- magnesium at the Σ7 (111) twist boundary in face-centered cubic copper, solute at the most compressed Cu site of the GB, 1 atom per 1.16 nm²: r2SCAN meta-GGA (remark: this method missed its lab check) E_seg relative to a substitutional site in bulk Cu (negative if bound) 0.02 eV